DFT results

ZrNbCSi (P-3m1), on the lattice of ZrNbCGe
functional: HSE06
computed VBM–CBM gap: 0.0 eV

Sr2YAgSe4 (P2/m, #10), at 8 GPa
functional: GW (G0W0@HSE06)
computed VBM–CBM gap: 1.6 eV